Simulation summary

Q: What does HSE06 on r2SCAN+rVV10 geometries give for polar orthorhombic (Pca21) Hf0.75Zr0.25O2 with Ba on 3.12% of the cation sites and compensating vacancies on 1.56% of the O sites (stress-free, one quasi-random Hf23Zr8BaO63 cell, uniform polarization reversal with the polar and spacer layers swapping roles) (remark: another path to the same state is lower)?
A: The calculated band gap (at the transition state) is 5.43 eV.

Q: What does ωB97M-V/SMD//B3LYP-D4 give for the cleavage of the Si–Ge bond by aqueous F⁻ in the SiH₂(GeH₃)-GeH₃ cluster model of SiGe (explicit solvation by 4 further H2O, 1 mol dm⁻³ etchant, by an associative mechanism) (remark: this method missed its lab check; no saddle was found, so a constrained structure stands in for it)?
A: The Gibbs free energy of TS2 (Si–Ge bond cleavage) relative to the separated reactants at 25 °C is 65.0 kJ mol⁻¹ and the G(TS3, Si-O forming) − G(separated reactants) at 25 °C is 66.4 kJ mol⁻¹.